Simulation summary

Formula & Space group & Case & Method & Minimum optical phonon frequency ω$_{min}$ at the Γ point (imaginary modes negative) [cm⁻¹] \\
\hline
Al$_2$B$_3$As$_3$Sb$_2$ & Imm2 & at 16 GPa & PET-MAD-S 1.6 (machine-learned potential) & 38.45 \\